r2SCAN+rVV10 predicts that Ga2SeS [P-3m1] has a minimum optical phonon frequency at q = 0 of 20 cm-1, a highest Γ-point phonon frequency including LO–TO splitting of 343 cm-1 and an out-of-plane static dielectric constant of 5.67.

r2SCAN+U predicts that γ-MoCuO$_4$ has a minimum optical phonon frequency at q = 0 of 66 cm-1.

r2SCAN+rVV10 gives AlGeTe [R-3m] a minimum optical phonon frequency at q = 0 of 45 cm-1, a highest Γ-point phonon frequency including LO–TO splitting of 405 cm-1 and a maximum eigenvalue of the total (electronic + ionic) static dielectric tensor of 11.6.

r²SCAN predicts that the lutetium molybdenum oxide LuMoO$_4$ [P2/c, No. 13] has a minimum optical phonon frequency at q = 0 of 109 cm-1.

r2SCAN+rVV10 gives LiSiBO$_4$ [I$\bar{4}$, No. 82] a minimum optical phonon frequency at q = 0 of 275 cm-1 and a highest Γ-point phonon frequency including LO–TO splitting of 1186 cm-1.

r2SCAN+rVV10 gives CuAlTe2 [I-42d] a minimum optical phonon frequency at q = 0 of 60 cm-1, a highest Γ-point phonon frequency including LO–TO splitting of 334 cm-1 and a maximum eigenvalue of the total (electronic + ionic) static dielectric tensor of 10.3.

r2SCAN+U gives Mo$_3$VFeMgO$_{14}$ [P2$_1$, No. 4] a minimum optical phonon frequency at q = 0 of 56 cm-1.

r2SCAN+rVV10 gives Ge8Se7S [P-1] a minimum optical phonon frequency at q = 0 of 35 cm-1, a highest Γ-point phonon frequency including LO–TO splitting of 291 cm-1 and a mean polar phonon frequency of 160 cm-1.